DFT results

r2SCAN+U gives CoLi6Cl8 Suzuki phase a bulk over shear modulus of 1.53, a longitudinal sound speed of 4.93 km/s, a transverse sound speed of 2.92 km/s, a mean sound speed of 3.23 km/s, a Debye temperature of 368 K and a minimum lattice thermal conductivity of 0.88 W/(m K).

r²SCAN gives Ti4CrRh3 (P4/mmm) (remark: metallic, and in good metals electrons carry most of the heat) a bulk over shear modulus of 3.67, a longitudinal sound speed of 5.63 km/s, a transverse sound speed of 2.52 km/s, a mean sound speed of 2.84 km/s, a Debye temperature of 347 K and a minimum lattice thermal conductivity of 1.0 W/(m K).

r²SCAN predicts that PdLaCaSi2 (C2/m) (remark: metallic, and in good metals electrons carry most of the heat) has a bulk over shear modulus of 1.95, a longitudinal sound speed of 5.06 km/s, a transverse sound speed of 2.79 km/s, a mean sound speed of 3.11 km/s, a Debye temperature of 325 K and a minimum lattice thermal conductivity of 0.73 W/(m K).

r²SCAN predicts that Pd25Ge9 (P-3) (remark: metallic, and in good metals electrons carry most of the heat) has a bulk over shear modulus of 4.66, a longitudinal sound speed of 4.48 km/s, a transverse sound speed of 1.83 km/s, a mean sound speed of 2.07 km/s, a Debye temperature of 251 K and a minimum lattice thermal conductivity of 0.75 W/(m K).

r2SCAN+U gives VSc2O5 (Pna2_1) a bulk over shear modulus of 2.14, a longitudinal sound speed of 8.51 km/s, a transverse sound speed of 4.57 km/s, a mean sound speed of 5.10 km/s, a Debye temperature of 682 K and a minimum lattice thermal conductivity of 2.0 W/(m K).

r²SCAN predicts that ZrSnP2O8 (C2/m) has a bulk over shear modulus of 1.71, a longitudinal sound speed of 5.38 km/s, a transverse sound speed of 3.08 km/s, a mean sound speed of 3.43 km/s, a Debye temperature of 423 K and a minimum lattice thermal conductivity of 1.1 W/(m K).

r2SCAN+rVV10 predicts that C5H6N2O4 (P-1) has a bulk over shear modulus of 2.35, a longitudinal sound speed of 4.05 km/s, a transverse sound speed of 2.11 km/s, a mean sound speed of 2.36 km/s, a Debye temperature of 337 K and a minimum lattice thermal conductivity of 1.1 W/(m K).

r²SCAN gives Ti6AuZn (Pm-3) (remark: metallic, and in good metals electrons carry most of the heat) a bulk over shear modulus of 1.89, a longitudinal sound speed of 5.61 km/s, a transverse sound speed of 3.13 km/s, a mean sound speed of 3.48 km/s, a Debye temperature of 409 K and a minimum lattice thermal conductivity of 1.0 W/(m K).

r²SCAN gives Ta4ScS8 (P6_3/mmc) (remark: metallic, and in good metals electrons carry most of the heat) a bulk over shear modulus of 1.48, a longitudinal sound speed of 4.90 km/s, a transverse sound speed of 2.92 km/s, a mean sound speed of 3.24 km/s, a Debye temperature of 360 K and a minimum lattice thermal conductivity of 0.84 W/(m K).

r²SCAN gives YAl3Ge3 (R-3) (remark: metallic, and in good metals electrons carry most of the heat) a bulk over shear modulus of 1.53, a longitudinal sound speed of 5.46 km/s, a transverse sound speed of 3.23 km/s, a mean sound speed of 3.58 km/s, a Debye temperature of 381 K and a minimum lattice thermal conductivity of 0.85 W/(m K).

r²SCAN gives MgCu2O4 (R3m) a bulk over shear modulus of 3.06, a longitudinal sound speed of 6.94 km/s, a transverse sound speed of 3.31 km/s, a mean sound speed of 3.72 km/s, a Debye temperature of 513 K and a minimum lattice thermal conductivity of 1.6 W/(m K).

r²SCAN predicts that Al9Rh2 (P2_1/c) (remark: metallic, and in good metals electrons carry most of the heat) has a bulk over shear modulus of 1.57, a longitudinal sound speed of 7.09 km/s, a transverse sound speed of 4.16 km/s, a mean sound speed of 4.61 km/s, a Debye temperature of 546 K and a minimum lattice thermal conductivity of 1.4 W/(m K).